Calculations on YZnInS3 [Cmcm] with DFT (r2SCAN) yield a principal EFG component Vzz at the In site of 1.28 ×10²¹ V/m², an EFG asymmetry parameter η at the In site of 0.10, a modulus of the indium nuclear quadrupole coupling e²Qq/h of 24.0 MHz and a highest nuclear quadrupole resonance frequency of indium of 3.99 MHz.
Calculations on AgIn2 [Cmmm] with DFT (r2SCAN) yield a principal EFG component Vzz at the Ag site of 1.63 ×10²¹ V/m², an EFG asymmetry parameter η at the Ag site of 0.09, a principal EFG component Vzz at the In site of 2.98 ×10²¹ V/m², an EFG asymmetry parameter η at the In site of 0.33, a modulus of the indium nuclear quadrupole coupling e²Qq/h of 55.6 MHz and a highest nuclear quadrupole resonance frequency of indium of 9.18 MHz.
With r²SCAN+rVV10, we obtain for WSe4Cl [P-1] a principal EFG component Vzz at the W site of -8.95 ×10²¹ V/m², an EFG asymmetry parameter η at the W site of 0.96, a principal EFG component Vzz at the Cl site of 15.3 ×10²¹ V/m², an EFG asymmetry parameter η at the Cl site of 0.30, a modulus of the chlorine nuclear quadrupole coupling e²Qq/h of 30.2 MHz and a highest nuclear quadrupole resonance frequency of chlorine of 15.3 MHz.
Calculations on SrAgCl4 [Pmmn] with r²SCAN+rVV10 yield a principal EFG component Vzz at the Ag site of 12.6 ×10²¹ V/m², an EFG asymmetry parameter η at the Ag site of 0.21, a principal EFG component Vzz at the Sr site of 1.53 ×10²¹ V/m², an EFG asymmetry parameter η at the Sr site of 0.34, a modulus of the strontium nuclear quadrupole coupling e²Qq/h of 11.2 MHz and a highest nuclear quadrupole resonance frequency of strontium of 1.86 MHz.